Calculated properties

[r²SCAN+rVV10] Tl4BaI6 (#123): change of the mean refractive index with pressure = 50.51 10⁻³ per GPa, largest stress-optic coefficient = 72.3 per TPa, largest acousto-optic figure of merit for longitudinal sound = 131.56 10⁻¹⁵ s³/kg, largest Brillouin figure n⁷p²/ρv = 947.2 10⁻⁹ m² s/kg